Computed values

[derived from Berry phases for the Born charges (r2SCAN+rVV10)] BiIn2Te4 in I4/m: mean Born charge of Bi = 3.88 e